[PBE] NiMoSi (F-43m), (110) face, t_film = 9.9 Å: total magnetic moment per atom = 0.31 μB per atom
[LDA] Mo4Ta (Fmmm), (010) face, t_film = 9.1 Å: vacuum work function = 4.85 eV
[rVV10] tantalum (Im-3m), (001) face, t_film = 14.8 Å: vacuum work function = 4.18 eV [measured: work function 4.15 eV (single crystal, (001) face)]
[rev-vdW-DF2] BP (P63/mmc): unit-cell parameter a = 3.213 Å, lattice constant c = 7.143 Å, crystal density = 2.174 g cm⁻³, average nearest-neighbor distance = 1.855 Å, mean interlayer spacing ⟨d⟩ = 3.571 Å [measured: BP (cubic, F-43m): density 2.9 g/cm³ (298 K)]
[LDA] Sn3PbSeS3 (P4/mmm) (remark: doubtful): VRH shear modulus G = 35.50 GPa, Hill-averaged Young's modulus = 90.11 GPa, Poisson's ratio νH in the Hill approximation = 0.269, longitudinal acoustic velocity (polycrystalline average) = 4.201 km s⁻¹, polycrystalline shear wave velocity = 2.361 km s⁻¹, θD from the mean sound velocity = 270.9 K
[PBE+D3(BJ)] CuIn2PS2 (I-4m2), (100) surface, 4.0 Å film: ionization potential (IP) = 4.92 eV
[PBE] Cd5ZnSe6 (R3), neutral Cd vacancy (site 3 of 3), 24-atom cell, from the pure elements: defect formation energy = 3.38 eV
[HSE06@PBE] zincblende silicon carbide, (110) face, hydrogen-terminated film, 7.8 Å thick: calculated energy band gap = 3.04 eV [measured: bulk SiC (3C, F-43m): band gap 2.2 eV (298 K)]
[PET-MAD-S 1.6 (machine-learned potential)] SnPbCs2Br2Cl4 (I4/mmm): volume = 37.2 Å³ per atom
[r²SCAN] RuTiCaBaO6 (Pmmm): enthalpy of formation = -2.68 eV per atom
[PBE] YAlSi (Cmcm), (110) surface, 3.7 Å film: surface energy = 1.37 J m-2
[PBE] Al3P2As (Pmn21): unit-cell parameter a = 3.946 Å, unit-cell parameter b = 11.85 Å, lattice constant c = 5.571 Å, crystal density = 2.777 g cm⁻³, average nearest-neighbor distance = 2.397 Å, shortest interatomic contact = 2.383 Å
[PBEsol] Sc2CN (P4/mmm), (110) surface, 9.2 Å film (remark: doubtful: it includes the strain energy of another functional's geometry): surface energy = 1.41 J m-2
[LDA] AuAg2Li (Fmmm): mean interatomic distance between gold and its 12 nearest neighbouring atoms = 2.793 Å
[LDA] gamma-titanium aluminide, (110) face, t_film = 10.0 Å (remark: doubtful: it includes the strain energy of another functional's geometry): surface energy = 1.90 J m-2
[PBE] AlGaInP3 (C222_1), (110) face, t_film = 15.9 Å: E_vac − E_CBM = 4.49 eV